DFT results

1. monoclinic VSn2S6 (C2/m, No. 12), nanosheet, 2L: LDA net moment 0.09 μB per atom
2. CoFe, (001) film, about 8 Å thick ({110} on the underlying cubic axes): r²SCAN net moment 2.35 μB per atom
3. FeNiB, (010) film, about 8 Å thick ({100} on the underlying tetragonal axes): GGA-PBEsol net moment 0.81 μB per atom
4. rutile VO2(1 0 0), film 4.5 angstroms in thickness: GGA-PBE net moment 0.33 μB per atom
5. Z phase (NbCrN), (1 0 0) surface plane, film 7.5 angstroms in thickness: LDA net moment 0.16 μB per atom
6. bcc Fe(0 0 1), film 7.0 angstroms in thickness: AM05 net moment 2.60 μB per atom
7. C38-type MnAlGe(1 0 0), film 5.8 angstroms in thickness: LDA net moment 0.87 μB per atom
8. Fe2As (P4/nmm), (100) surface, 7.1 Å film: WC net moment 1.41 μB per atom
9. cubic Mg2CeLa (Fm-3m, No. 225): GGA-PBEsol net moment 0.23 μB per atom
10. tetragonal Fe2CoNi(1 1 0) (P4/mmm, No. 123), film 6.1 angstroms in thickness: GGA-PBEsol net moment 2.02 μB per atom
11. tetragonal Fe2B(1 0 1) (I4/mcm, No. 140), film 4.8 angstroms in thickness: GGA-PBE net moment 1.45 μB per atom
12. hexagonal VSi2(0001), film 10.6 angstroms in thickness: LDA net moment 0.12 μB per atom
13. monoclinic IrCo2Ni(1 0 0) (P2_1/m, No. 11), film 15.4 angstroms in thickness: GGA-PBE net moment 1.17 μB per atom
14. tetragonal KFe2As2(1 0 1) (I4/mmm, No. 139), film 3.6 angstroms in thickness: GGA-PBE net moment 0.87 μB per atom
15. monoclinic Fe2Ni3(1 0 0) (C2/m, No. 12), film 3.5 angstroms in thickness: LDA net moment 1.49 μB per atom
16. NiAs-type CrSb(11-20), film 8.0 angstroms in thickness: revPBE net moment 1.52 μB per atom
17. NiCu2, (111) slab, approx. thickness 13 Å, V instead of the outermost Cu: RPBE net moment 0.38 μB per atom
18. CdMnSeTe (R3m), (11-20) surface, 8.7 Å film: GGA-PBEsol (remark: not the ground state) net moment 1.25 μB per atom
19. Fe3Ge2 (P-6m2), (11-20) surface, 5.9 Å film: r²SCAN net moment 1.43 μB per atom
20. FeCoB2 (Pmn21): GGA-PBE net moment 0.28 μB per atom
21. tetragonal PdNi2 (I4/mmm, No. 139): GGA-PBE net moment 0.54 μB per atom
22. tetragonal LiFeAs (P4/nmm, No. 129): revPBE net moment 0.12 μB per atom
23. cubic FeRu(0 0 1) (Fd-3m, No. 227), film 7.3 angstroms in thickness: GGA-PBEsol (remark: not the ground state) net moment 0.97 μB per atom
24. monoclinic VHfS4 (P2/m, No. 10), nanosheet, 2L: HSE06 net moment 0.17 μB per atom